DFT results

Formula  Case  Functional  Remark  Result
amorphous In-Zn oxide (In:Zn = 1:2)  O vacancy (charge +1; the missing O was bonded to 2 In and 2 Zn; nearest metals In at 2.0 Å, Zn at 2.3 Å, Zn at 2.5 Å, In at 2.7 Å and Zn at 3.2 Å)  r²SCAN  not checked against measurements; a learned potential made the glass; it may ionize in a larger cell; this form is never the stable one in HSE06  root-mean-square width of the entire electron spin resonance spectrum arising from indium, gallium and hydrogen hyperfine interactions 196.8 mT; root-mean-square width of the entire electron spin resonance spectrum arising from indium, gallium and hydrogen hyperfine interactions (neglecting the nucleus that broadens it most) 13.6 mT; spin delocalization (participation ratio, fraction of the ~160-atom cell) 0.077
the gas-phase dissociation SnMe2(iPr) → SnMe(iPr) + CH3  -  ωB97M-V//ωB97X-D3(BJ)  not checked against measurements  BDE at 0 K 1.74 eV
Si(100)-(2×1), with one H on each dimer atom  reacted SF4 (split into F2S (on Si) and 2 × F (on Si)), coverage 0.85 per nm²  r2SCAN on r2SCAN+rVV10 geometries  other products may be lower  adsorbate-induced vacuum level shift relative to the adsorbate-free surface 0.53 eV
ZrO$_2$:Sr (Pca2₁, 3.12% cation-site substitution, 1.56% of O sites vacant for charge balance)  film constrained in plane to the (001) net of the polar phase, biaxially strained by -3%, own lowest-energy orientation, alloy modeled by one Zr$_{31}$SrO$_{63}$ SQS  HSE06 on r2SCAN+rVV10 geometries  not checked against measurements  calculated VBM–CBM gap (counting any defect levels) 5.19 eV